Computed values

## 4H-SiC(0001̄) with single-bilayer steps and hydrogen passivation everywhere but the reaction site, reaction SiCl3CH3(g) → SiCl2CH3* + Cl* (dissociative adsorption; SiCl2CH3 goes to the C atom and Cl to the Si atom) at an atom of a step's edge and the lower terrace's nearest (bare Si and bare C), 2.62 nm² cell
r²SCAN+rVV10 results
transition-state interatomic distance of the Si–C bond made in the reaction: 3.46 Å
transition-state interatomic distance of the Cl–Si bond made in the reaction: 2.32 Å
TS bond length of the Si–Cl bond that is cleaved: 2.21 Å
lower limit of the transition-state imaginary frequency: 110 cm-1

## a-InGaZnO (In:Ga:Zn = 4:1:1), O atom (bonded to 2 In and 1 Zn at 1.91 to 2.11 Å), defect-free, quenched sample 2
r2SCAN meta-GGA results
remark: such values missed their lab check; a learned potential made the glass
¹⁷O NMR quadrupolar coupling parameter C_Q: 5.58 MHz
asymmetry parameter of the nuclear quadrupole interaction: 0.50

## hydrogenated amorphous silicon carbonitride (SiCN:H) with 39% H (modelled as Si36N22C28H54), reaction Si-C + NH3 → Si-NH2 + H-C of one molecule with one Si-C bond, at one 1.85 Å bond picked as typical, with the attacked Si bonded to 1 N and 3 C, and the leaving C to 1 H and 3 Si at angles of 104°, 111° and 116° to the bond
PBE0-D3(BJ) on r²SCAN+rVV10 geometries results
remark: barely checked against measurements; the glass is a bond-switching model; probably about 0.2 eV too low, to judge by coupled cluster on molecules
ΔE‡ (relative to the separated gas molecule and glass): 3.14 eV
ΔE‡ relative to the molecule's lowest minimum beside the bond: 3.51 eV

## nitrogen incorporated in place of oxygen in an amorphous Ga-Zn-O network (Ga-to-Zn ratio of 1 to 5), charge 0, with N bonded to Zn at 1.88 Å, Ga at 1.88 Å, Zn at 1.90 Å
r2SCAN meta-GGA results
remark: a learned potential made the glass
q_Bader of that N: -1.14 e

## Si-O hydrolysis in Si(NH₂)₂(OH)-OSiH₃ (SiON cluster model, aqueous, H₃PO₄-assisted), 3 further explicit waters, etchant at 1 mol/L, associative path
r²SCAN-D4/SMD//B3LYP-D4 results
remark: this method missed its lab check; the change with temperature is unreliable; probably overstates the barrier, as another protonated group would leave first
common logarithm of the transition-state theory (TST) rate per bond per second in 1 molar etchant at 80 °C: 5.1
common logarithm of the transition-state theory (TST) rate per bond per second in 1 molar etchant at 160 °C: 6.4

## clean (111) surface of copper, reaction Ta(NMe2)5 → Ta(NMe2)4* + NMe2* (Ta(NMe2)5 = pentakis(dimethylamido)tantalum) at a full inhibitor layer of acetic acid (bound by AcOH → C2H3O2* + ½ H2; 6.7 per nm²), less one molecule per cell,, 1.48 nm² cell
r²SCAN+rVV10 results
remark: not checked against measurements; a surface atom is drawn up, over an unknown barrier; the inhibitors move aside, over an unknown barrier
ΔEr for forming the adsorbed products from the non-interacting reactants: 2.37 eV

## supported Rh_6 cluster on 1L PtSe₂ (1T polytype), lowest flat-lying form
r²SCAN+rVV10 results
remark: the flat form isn't level
shortest Rh-Rh distance in the cluster: 2.57 Å
shortest bond length to surface Se: 2.28 Å
net Bader charge of the cluster: 0.27 e
cluster net spin magnetic moment from Hirshfeld analysis: 4.8 Bohr magnetons
cluster/support interaction energy with the isolated cluster kept at its adsorbed geometry (positive for attraction): 9.73 eV

## *CH₃CH₂C(O)CHCCHCHCH → *CH₃CHC(O)CHCCHCHCH + *H over Ru(0001)
optB88-vdW//rev-vdW-DF2 results
remark: not checked against measurements
surface reaction energy ΔE, each adsorbate in its own cell: -0.51 eV

## bare NiAl (110) substrate, O atom (bonded to C, and to Al of the surface) of intact adsorbed HCOOH, coverage 1.08 per nm²
PBEsol ΔSCF on r²SCAN+rVV10 geometries results
remark: its lab check passed, but had no case like this
BE(O 1s) relative to the Fermi edge with single-line experimental calibration: 530.80 eV

## gas-phase dissociation PtMe(cod)⁺ → Pt(cod)⁺ + CH3, cod: 1,5-cyclooctadiene
ωB97M-V//ωB97X-D3(BJ) results
remark: not checked against measurements
D(0 K): 2.68 eV

## C₂H₆ on the bare Y₂O₃(111) surface, bixbyite structure, coverage 0.52 per nm², intact
ωB97M-V//r²SCAN+rVV10 results
electronic adsorption energy ΔE_ads, exothermic negative: -0.51 eV

## pristine (110) facet of Mo, ordered monolayer of the alkyne C20H38 (R-C≡CH → RCC* + ½ H2, R = octadecyl), 4.77 molecules per nm², 1 per cell
rev-vdW-DF2 results
remark: this kind of calculation missed its lab check; such tilts were far too large
polar angle of the tail axis measured from the substrate normal: 33 degrees

## gas-phase reaction HfCp2Br2 → HfCp2Br + Br
a collision-limit estimate on ωB97M-V//PBE0-D3(BJ) results
remark: not checked against measurements
log10 of the upper limit to the high-pressure-limit rate constant (s⁻¹) at 200 °C: -24.1
log10 of the upper limit to the high-pressure-limit rate constant (s⁻¹) at 300 °C: -16.9
log10 of the upper limit to the high-pressure-limit rate constant (s⁻¹) at 400 °C: -11.9

## clean Si₀.₇₅Ge₀.₂₅(001)-(2×1), reaction SiH4(g) → SiH3* + H* (dissociative adsorption) at the two atoms of one dimer (bare Si and bare Si), 2.41 nm² cell
HSE06-D3(BJ)//r²SCAN+rVV10 results
remark: r2SCAN+rVV10 missed its lab check on barriers; one random arrangement of the alloy
Ea from the adsorbed state: 0.34 eV
saddle-point energy relative to the separated reactants: -0.19 eV
energy barrier of the reverse step: 2.08 eV
maximum uphill energy along the reaction pathway, from any state to any later one: 0.34 eV

## bare Ir(111), reaction Me* → CH2* + H* (ligand's decomposition on a metal; following CH4 → Me* + H), 1.02 nm² cell
transition-state theory on rev-vdW-DF2//r²SCAN+rVV10 results
common logarithm of the reaction rate constant over the barrier (s⁻¹) at T = 100 °C: 8.3
common logarithm of the reaction rate constant over the barrier (s⁻¹) at T = 200 °C: 9.1
common logarithm of the reaction rate constant over the barrier (s⁻¹) at T = 300 °C: 9.6
common logarithm of the reaction rate constant over the barrier (s⁻¹) at T = 400 °C: 10.0

## bare RuAl (110) substrate, surface Al atom (bonded to 6 Ru and 3 Al, and to F of the adsorbate; 0.1 Å above the adsorbate-free surface's top heavy atom) beside adsorbed atomic F, coverage 1.00 per nm²
r²SCAN ΔSCF on r²SCAN+rVV10 geometries results
remark: its lab check passed, but had no case like this
aluminum 2p3/2 core-electron binding energy shift (ΔCEBE) from the same level in the substrate: 0.70 eV
initial-state contribution to the Al 2p3/2 core-level shift relative to the substrate peak: 0.66 eV
Al 2p3/2 core-level shift from the substrate line (final-state part only): 0.04 eV